BiInSe3, sheet, +0.8% biaxial strain in its plane by CHGNet 0.3.0 (machine-learned potential) -> E_strain 0.306 meV/atom, mean in-plane stress (σxx + σyy)/2 (negative in compression) 0.209 N/m
ScTlAs2 (P3m1), external pressure of 4 GPa by DFT-PBE -> computed VBM–CBM gap 0.37 eV
Li8HfO6 (R-3), uniaxial strain ∥ [0001]: +1% by DFT (LDA) -> computed VBM–CBM gap 5.27 eV
TaWS4 (P-3m1) by PBE+D3(BJ) -> atomic volume 18.1 A^3/atom
ZnCd3S2Se2 (P3m1) by DFT-PBEsol (remark: without LO-TO splitting) -> highest Γ-point phonon frequency 314 cm^-1
Cs2CuAsBr6 (Fm-3m) by DFT-PBE -> lowest optical phonon frequency at Γ (imaginary shown as negative) -35.97 cm^-1
osmium diselenide (Pa-3), biaxial ε∥ = -2.4%, (001) plane by DFT-PBE -> density of states within about 0.4 eV of the Fermi energy 0.079 states/eV per atom
HfPtSSe3, isolated sheet by DFT-PBE -> nearest-neighbor distance averaged over all atoms 2.527 angstrom, geometric thickness (center to center of the outermost atoms) 3.491 angstrom, unit cell dimension a 3.708 angstrom, unit-cell parameter b 12.22 angstrom, average of the 6 shortest interatomic distances from the Pt site 2.535 angstrom
hafnium mononitride (P63/mmc) by DFT-PBE (remark: doubtful: the k-mesh, or the interpolation on it, may be too coarse) -> density of states within about 0.2 eV of the Fermi energy 0.264 states/eV per atom, Fermi velocity averaged over the Fermi surface 6.523 10⁵ m/s
Li2PbNAs (P4/mmm) by MACE-MPA-0 (machine-learned potential) -> Hill shear modulus 27.15 GPa, Hill Young's modulus EH 70.63 GPa, elastic modulus C11 111.4 GPa, elastic modulus C12 58.38 GPa, elastic modulus C13 26.24 GPa, elastic modulus C33 96.19 GPa
MgCdZn2Te4 (Cm), +2.25% biaxial strain in the (001) plane, other dimensions held by PBE+D3(BJ) -> CBM effective mass 0.10 mₑ
Sr2ZrTiO6 (Amm2), starting from the monoclinic Cm structure by DFT (LDA) (remark: doubtful: it includes the strain energy of another functional's geometry) -> ΔEf -3.59 eV atom⁻¹
Heusler MnNi2Sn (Fm-3m), -1% uniaxial strain along [110] by MACE-MPA-0 (machine-learned potential) -> E_strain 0.368 meV/atom, applied uniaxial stress (σ > 0 for tension) -0.806 GPa
Hf3SnSe4Te4, isolated sheet by hybrid DFT (HSE06) (remark: doubtful: this k-mesh is coarse for a metal) -> workfunction 5.22 eV
In2GaSb3 (Imm2), uniaxial strain ∥ [100]: +3.6% by DFT (r2SCAN) (remark: doubtful: differences from other cells or methods may come from unequal k-meshes, smearings or other settings; without LO-TO splitting) -> highest Γ-point phonon frequency 204 cm^-1
niobia (Pbam), external pressure of 10 GPa by GLLB-SC -> hole effective mass (harmonic mean over directions) 1.824 mₑ